First-principles data

Compound & Symmetry & Theory & Valence band effective density of states N_v at 300 K [per cm³] & Energy separation to the next valence band of the same spin [eV] & Absolute VBM↑–VBM↓ separation [eV] \\
\hline
Fr3WF8 & I-42m & r2SCAN+U & 1.1e+21 & 2.32 & 2.40 \\
Cs2Ni3PdF12 & R-3m & r2SCAN+U & 1.4e+20 & 0.26 & 0.23 \\
NiSb3(PO4)6 & R3 & r2SCAN+U & 1.9e+21 & 0.00 & 0.01 \\
C8H16Cl2O4Pu & P-1 & r2SCAN+rVV10 & 5.1e+20 & 0.01 & 0.10 \\
Ca2Co3O8 & P63mc & r2SCAN+U & 5.1e+20 & 0.00 & 0.33 \\
RaFe2AmO5 & P4/nmm & r2SCAN+U & 1.4e+21 & 0.00 & 0.06 \\
Sr4FeRh2O9 & P321 & r2SCAN+U & 7.7e+20 & 0.00 & 0.05 \\
Na3LaNp2Te6 & C2/m & r2SCAN+rVV10 & 1e+19 & 0.13 & 0.95 \\
Cr2PaSbO8 & I-4m2 & r2SCAN+U & 4.2e+19 & 0.50 & 0.75 \\
CsHg2MnBr8 & P-1 & r2SCAN+U+rVV10 & 5.8e+19 & 0.11 & 0.21 \\
LiTlNpBr5 & C2/c & r2SCAN+rVV10 & 2.6e+20 & 0.01 & 1.67 \\
BaSrLaWO6 & P-1 & r2SCAN+U & 2.3e+20 & 0.01 & 2.39 \\
Fe5Ti3O12 & P1 & r2SCAN+U & 1e+21 & 0.06 & 0.04 \\
Na2CaNpCl8 & P2/m & r2SCAN+rVV10 & 5.4e+20 & 0.00 & 0.15 \\
TlPu2O6 & P-31m & r2SCAN & 5.5e+20 & 0.11 & 1.54 \\
GaAlV2O6 & R3 & r2SCAN+U & 3.9e+20 & 0.00 & 2.40 \\
AgCuCd2F8 & P-1 & r2SCAN & 8.7e+20 & 0.15 & 0.26 \\
Rb3CrPu2Se6 & C2/m & r2SCAN+rVV10 & 1.6e+19 & 0.18 & 1.24 \\
LaCeMo2O8 & I-4 & r2SCAN+U & 1e+21 & 0.41 & 2.94 \\
pyrochlore Pu2Zr2O7 & - & r2SCAN & 4.8e+20 & 0.00 & 2.99 \\
CsPuSeS & R3m & r2SCAN+rVV10 & 2.7e+19 & 0.48 & 1.78 \\
Bi2Cu5B4O14 & P-1 & r2SCAN & 6.8e+20 & 0.05 & 0.01 \\
Rb2AcUS4 & P2/m & r2SCAN+rVV10 & 1.7e+20 & 0.06 & 2.73 \\
RbAuNpS3 & Cmcm & r2SCAN+rVV10 & 7.8e+19 & 0.01 & 0.28 \\